Computed values

| formula | system | method | remark | binding energy of occupied level 5, counted from the highest, with levels of like energy grouped [eV] | binding energy of occupied level 6, counted from the highest, with levels of like energy grouped [eV] |
|---|---|---|---|---|---|
| gaseous SiS2 | name: silicon disulfide | G0W0@ωB97X-D3(BJ)//ωB97X-D3(BJ) | not checked against measurements | 22.0 | 23.1 |